First-principles data

harmonic transition-state theory on rev-vdW-DF2 predicts that the reaction Rh(MeCp)(chd)* + H* → Rh(chd)* + MeCpH* on Rh(211) precovered with 11.2 H per nm² (1.78 nm² cell, MeCpH: 1-methylcyclopentadiene, chd: 1,3-cyclohexadiene) (remark: this method missed its lab check on clean surfaces' barriers; an adsorbate's ring lies on the surface, and has nearly left its metal; the barrier may be too low, as DFT didn't follow the whole path; only an estimate, as no saddle converged; may be too fast, as any rise to the separated fragments isn't counted) has a log10(k<sub>f</sub>/s⁻¹) at 200 °C, per site at unit coverages of 2.7, a log10(k<sub>f</sub>/s⁻¹) at 300 °C, per site at unit coverages of 4.7 and a log10(k<sub>f</sub>/s⁻¹) at 400 °C, per site at unit coverages of 6.1.

rev-vdW-DF2 predicts that the band of the symmetric Hf-O stretch of OH bonded to two Hf (mixed with the bend of OH bonded to two Hf; one mode per cell) at the reacting site after the step OH* + MeSO3H → O3SMe* + H2O on hydroxylated monoclinic HfO<sub>2</sub>(-111) slab carrying 2.3 bridging and 2.3 terminal OH groups per square nanometer (cell area 1.3 nm²) (remark: the product may have lower forms) has an average length of the bonds undergoing the stretching vibration of 2.146 Å.

PBEsol ΔSCF on r2SCAN geometries gives F on C's site next to Ti on Si's site in 4H-SiC (space group P63mc) (4H polytype, charge +1, on the C site with 4 Si at 1.88 to 1.90 Å and the Si site with 4 C at 1.88 to 1.89 Å, atom: F with 2 Si at 1.85 Å and 1 Ti at 2.14 Å, part of the defect) (remark: such values missed their lab check, which had only other elements) a F 1s core-level binding energy shift relative to substitutional F on the C site in charge state +1 of 0.40 eV.

HSE06 gives a defect pair of an interstitial Na atom and a substitutional C impurity at the Si site in quartz (SiO<sub>2</sub>) (space group P3<sub>2</sub>21) (most stable configuration of each charge state) (remark: the pair may not be bound; the supercell may bias an open shell's anisotropy; it may have changed its form; not checked against measurements) a change in defect formation energy at -2% biaxial strain in the (001) plane for charge state +2, with the Fermi level at the VBM of -6 meV.

rev-vdW-DF2 gives the band of the antisymmetric As-H stretch of AsH2 bonded to Si (one mode per cell) at the reacting site after the step AsH3(g) → AsH2* + H* (at the two atoms of one dimer (bare Si and bare Si)) on clean 2×1-reconstructed Si<sub>0.25</sub>Ge<sub>0.75</sub>(001) surface (cell area 2.5 nm²) (remark: not checked against measurements; the product may have lower forms) an infrared band strength per cell for out-of-plane polarisation of 3.5 km/mol.

r²SCAN gives interstitial P in CoAl (space group Pm-3m) (most stable site, P next to 4 Co and 4 Al) (remark: run without spin, though r2SCAN would give the crystal moments; rough, from a coarse k-mesh) a defect relaxation volume of 24.4 Å³.

r²SCAN gives an O atom (bonded to 2 In and 2 Zn; 3.51 Å from the defect) at interstitial H (charge -1; as H on metal; nearest metals Zn at 1.8 Å, In at 2.0 Å, In at 3.3 Å, In at 3.3 Å and In at 3.4 Å) in amorphous In-Zn-O with In:Zn = 5:1 (remark: not checked against measurements; a learned potential made the glass; usually not the lowest form at this charge; without the cell's charged background, about 0.2 eV higher per unit of positive charge; with the core hole its sign may differ) an O 1s BE shift (initial state only) vs. mean O BE of the defect-free film of -0.34 eV and an initial-state chemical shift of the O 1s XPS binding energy from the same atom's defect-free value of -0.12 eV.

r2SCAN+rVV10//rev-vdW-DF2 gives the reaction O3* → O2* + O* on Ru(10-15) precovered with 8.9 O per nm² (1.35 nm² cell) (remark: the same calculation in rev-vdW-DF2 missed its lab check on clean surfaces' barriers; the layer rearranges into a higher form than its reference, and a lower one may exist; the search may have missed a lower arrangement of the layer; the barrier may be far too high, as the top wasn't joined to the reactant; any barrier to entering the layer is left out; no saddle, as the path falls straight to the products) a maximum energy along the proposed reaction path, relative to the gas-phase reactant of -2.49 eV.

RPBE//r2SCAN+rVV10 gives the etch step (*N)SiF3 + HCl(g) → *NH + SiClF3(g) (HCl breaking the last Si-N back bond; once the site has reacted with 2 HF) on β-Si<sub>3</sub>N<sub>4</sub>(0001) with a mixed termination of 6.0 NH and 6.0 F per nm² (1.50 nm² surface cell) (remark: not checked against measurements) a ΔE<sub>ads</sub> prior to reaction (< 0 when bound) of 0.02 eV, an E<sub>rxn</sub> (non-interacting products minus non-interacting reactants) of -0.87 eV, a ΔE (separated reactants → adsorbed products) of -0.69 eV and a desorption energy of the gas-phase product of -0.18 eV.

RPBE//r2SCAN+rVV10 gives the etch step (*Si)2SiBr2 + Br(g) → (*Si)SiBr3 + *Si• (Br• breaking the Si-Si back bond; once the site has reacted with 1 Br2) on mono-Br-terminated Si(100)-(2×1) (one Br bonded to each dimer atom) (1.18 nm² surface cell) (remark: not checked against measurements; includes the strain of a crowded layer; one ligand starts as a bridge to another atom; without the halogen atom's spin-orbit coupling) a ΔE<sub>ads</sub> before reaction (negative if bound) of -0.17 eV.

HSE06 ΔSCF on r2SCAN geometries gives an interstitial Rh atom in hexagonal GaN (charge +3, atom: N with 4 Ga at 2.01 to 2.05 Å and 1 Rh at 2.21 Å, 2.2 Å from the defect) (remark: such values missed their lab check) a N 1s core-level shift (CLS) referenced to the ideal bulk crystal of 1.83 eV.

r2SCAN+rVV10 gives Ir(100) slab, initially bare, with S surface coverage of 6.8 atoms per square nanometre (1.18 nm² surface cell) (remark: from a provisional projection) an average ICOHP of the S-Ir bonds for added S coordinated to 4 Ir of -2.70 eV and a mean BO(S–Ir) by ICOBI, added S bonded to 4 Ir of 0.41.

HSE06 ΔSCF on r2SCAN+rVV10 geometries gives an I atom (in H2ISi; bonded to Si, and to Ti of the surface) of reacted SiH2I2 (split into H2ISi (on O and Ti) and I (on Ti)) on pristine anatase TiO<sub>2</sub>(101) (adsorption density 0.86 nm⁻²) (remark: not checked against measurements; other products may be lower) an I 3d5/2 core-level shift (CLS) from the line of I bound to Si in gas-phase SiH<sub>2</sub>I<sub>2</sub> of -0.97 eV.

r2SCAN+rVV10 predicts that WF<sub>6</sub> adsorbed on fluorinated wurtzite ZnO(0001), with 5.6 bridging F per nm² (associative (non-dissociative) adsorption at 0.92 nm⁻²) (remark: the slab has an unscreened polarization field; at best metastable, as a reacted form is lower in r2SCAN+rVV10; a bond of the surface opens) has a deformation energy of the surface of 1.46 eV, an E(adsorbate in adsorbed geometry) − E(relaxed free adsorbate) of 2.18 eV, an interaction energy of adsorbate and substrate frozen in their adsorbed geometries of -4.79 eV and a nonlocal dispersion component of E<sub>ads</sub> of -0.35 eV.

rev-vdW-DF2 on r2SCAN+rVV10 geometries predicts that one He atom in a-WO<sub>3</sub> (remark: not checked against measurements; a learned potential made the glass; its cells are open ones, with large voids; in some cells the top is approximate, as no saddle converged, or counted from a lower form of the glass, or the barrier is only a lower bound for its path, or a lower path may be missing) has a median of E<sub>TS</sub> − E<sub>min</sub> for diffusion over 3 cells (TS: highest point of the easiest path through the glass, min: lowest-energy site) of 0.02 eV.

HSE06 on r2SCAN geometries predicts that cubic GaSb (space group F-43m) (fully relaxed (111)[1-10] shear deformation) (remark: the same calculation in r2SCAN missed its lab check; a rough estimate, from a coarse k-mesh) has a theoretical strength in shear τ<sub>th</sub> (estimated at the strain of the r²SCAN stress peak) of 5.24 GPa.

HSE06 on r2SCAN geometries gives an In atom (bonded to 6 O; 2.31 Å from the defect) at an O vacancy (charge +2; the missing O was bonded to 4 In; nearest metals In at 2.0 Å, In at 2.3 Å, In at 2.5 Å, In at 2.6 Å and In at 3.1 Å) in amorphous In-Ga-Zn oxide (In:Ga:Zn = 4:1:1) (remark: such values missed their lab check, which had only other elements; a learned potential made the glass; includes a lasting rearrangement of the glass) a ¹¹⁵In NMR quadrupolar coupling parameter C_Q of 194 MHz.

DD-PBE0 on HSE06 geometries gives a defect pair of a substitutional Si impurity at the Zr site and a substitutional Mg impurity at the Zr site in monoclinic ZrO<sub>2</sub> (charge -1, spin 1/2, about C1 symmetry, nucleus: Zr with 7 O at 2.04 to 2.30 Å, 2.15 Å from the atom with the most spin) (remark: this charge is never the stable one) an e²qQ/h (⁹¹Zr) of -16.2 MHz and an atomic spin population (Voronoi partitioning) of -0.010 electrons.

DD-r2SCAN predicts that interstitial O in cubic Y<sub>2</sub>O<sub>3</sub> (μ<sub>tot</sub>(q = -1) = 1 μB, μ<sub>tot</sub>(q = -2) = 0 μB) (remark: one charge is never the lowest (negative U); the host also self-traps holes; such values missed their lab check) has an emission linewidth at 0 K for hole capture by the -2 charge state of 0.51 eV.

HSE06 at r2SCAN's lattice predicts that interstitial N in c-BN (charge state 0, D2 point group, close to D2d) has a nitrogen–nitrogen bond distance in the defect centre of 1.262 Å.

harmonic transition-state theory on r2SCAN+rVV10//rev-vdW-DF2 gives the reaction RuCp2* → Ru(Cp)* + (Cp)* on Al-terminated RuAl(100) precovered with 6.2 CH3 per nm² (surface cell area 1.61 nm²) (remark: the same calculation in rev-vdW-DF2 missed its lab check on clean surfaces' barriers; the saddle has no imaginary mode on a rigid slab; a lower path may have been missed; DFT didn't follow the whole path; may be too fast, as any rise to the separated fragments isn't counted) a log10(k<sub>1</sub>/s⁻¹), forward step, T = 200 °C of -12.3, a log10(k<sub>1</sub>/s⁻¹), forward step, T = 300 °C of -8.0, a log10(k<sub>1</sub>/s⁻¹), forward step, T = 400 °C of -4.9 and a log10 of the unblocked reaction probability per gas-surface encounter at 300 °C (no blocking by the layer) of -18.0.

HSE06 gives H_i near the amorphous-SiO<sub>2</sub>/β-Ga<sub>2</sub>O<sub>3</sub>(010) heterointerface (0.0 Å into the β-Ga2O3 from interface 2, bonded to 1 O at charge +1, bonded to 1 Ga at charge -1) (remark: one site in one model; one charge is only metastable; the H stays a proton, with its electrons on the stack's own atoms; this method missed its lab check; includes rebonding) a vertical level above valence band of β-Ga2O3 (charge 0 to +1) of 2.64 eV, a Franck-Condon relaxation energy in charge state +1 after the vertical transition from 0 of 1.80 eV and a configuration-coordinate difference ΔQ between the +1 and 0 charge states of 4.9 amu^½ Å.

HSE06-D3(BJ)//r2SCAN+rVV10 gives the reaction Mg(NH2)2* → Mg vacancy + Mg(NH2)2(g) at a top Mg atom (originally bonded to 5 F) on MgF2(110) (1.58 nm² cell) (remark: not checked against measurements; a state may be metastable) a desorption energy (E<sub>des</sub>) of the etch product of 5.02 eV.

r²SCAN gives a defect pair of a substitutional Si impurity at the Al site and a substitutional Si impurity at the Al site in zinc-blende AlAs (charge 0, Cs symmetry, local vibrational mode: the 2nd highest of 6 found about its light atoms, in a phonon gap) (remark: the defect has a further local mode, which wasn't calculated) a fraction of the mode's kinetic energy on one As atom 2.41 Å from the defect Si atom of 0.02.

RPBE//r2SCAN+rVV10 predicts that the reaction PH3(g) → PH2* + H* (dissociative adsorption; PH2 goes to the Ga atom and H to the Bi atom) at two bonded surface atoms (bare Ga and bare Bi) on GaAs(110) clean surface (1.35 nm² surface cell) (remark: not checked against measurements) has an adsorption energy of the reactant before it reacts (negative values mean binding) of -0.14 eV and an energy change on going from the separated reactants to the product of 0.67 eV.

r²SCAN predicts that an O vacancy near the interface of amorphous La2O3 on amorphous HfO2 (0.4 Å into the amorphous La2O3 from interface 2, at a site bonded to 1 Hf + 3 La, Fermi level at the VBM of amorphous La2O3, against O2 molecules) (remark: one site in one model; not checked against measurements) has a defect formation energy in charge state +1 of 3.51 eV and a defect formation energy in charge state 0 of 6.65 eV.

DD-r2SCAN gives C on O's site next to S on O's site in beta-Ga2O3 (space group C2/m) (in its lowest form at each charge) (remark: not checked against measurements) a defect relaxation volume for q = 0 of 15.6 Å³, a slope of the defect formation energy versus biaxial strain in the (001) plane (tensile positive) for charge state 0 of -409 meV/% and a strain derivative of the defect formation energy under uniaxial tension along [100], charge state 0 of -113 meV/%.

transition-state theory on r2SCAN+rVV10 predicts that the reaction SiH2Br2(g) → SiH2Br* + Br* (dissociative adsorption) at two bonded surface atoms (bare Ge and bare Ge) on otherwise H-covered Ge(110) (1.36 nm² cell) (remark: this method missed its lab check on barriers) has a log10 of the number of barrier crossings per second per free site from the gas at 1 Torr, 300 °C of 1.4, a log10 of the number of barrier crossings per second per free site from the gas at 1 Torr, 400 °C of 1.3, a log10 of the number of barrier crossings per second per free site from the gas at 1 Torr, 500 °C of 1.2, a log10 of the rate constant in s⁻¹ from the adsorbed state at 300 °C of 9.7, a log10 of the rate constant in s⁻¹ from the adsorbed state at 400 °C of 10.0 and a log10 of the rate constant in s⁻¹ from the adsorbed state at 500 °C of 10.2.

BEEF-vdW on rev-vdW-DF2 geometries predicts that an ordered monolayer of the sulfonic acid C18H38O3S (R-SO3H → RSO3* + ½ H2, R = octadecyl) on bare Al(111) (3.63 molecules per nm², 1 per cell) (remark: not checked against measurements; a thicker slab binds a little more weakly) has a ΔE<sub>rxn</sub> per molecule (vs uncoated surface + gas, negative if favourable) of -3.28 eV.

PBE0-D3(BJ)//ωB97X-D3(BJ) gives the gas-phase silylation of the 1,5-cyclooctadiene complex Ru(CH<sub>2</sub>CHCH<sub>2</sub>)<sub>2</sub>(cod) with SiH<sub>4</sub> to Ru(CH<sub>2</sub>CHCH<sub>2</sub>)(SiH<sub>3</sub>)(cod) + CH<sub>3</sub>CHCH<sub>2</sub> (cod: 1,5-cyclooctadiene) (remark: not checked against measurements) a ΔH of reaction at 298 K of 10.2 kJ mol⁻¹.

HISS gives Cr on Sn's site in rutile SnO2 (space group P42/mnm) (net spin 1 μB at charge +1 and 2 μB at charge 0) (remark: the spin is unsure; this method missed its lab check) a (+/0) donor level above the valence band of 0.44 eV and a (+/0) donor level below the conduction band of 3.61 eV.

r2SCAN-D4//ωB97X-D3(BJ) predicts that the pre-reactive complex for the oxidative addition reaction W(CO)<sub>5</sub> + HBr → WHBr(CO)<sub>5</sub> in the gas phase (singlet state) (remark: not checked against measurements) has a relative enthalpy at 298 K (vs. separated reactants) of -65.4 kJ mol⁻¹.